Simulation summary

Task: estimate the r2SCAN+D3(BJ) result for Hg<sub>2</sub>Te<sub>2</sub>Se<sub>3</sub>S (space group Cm) (under biaxial strain of +1.5% in the (001) plane).
Answer: longest Se–neighbour distance in the first coordination sphere 2.826 Å and out-of-plane strain normal to (001) -0.707 %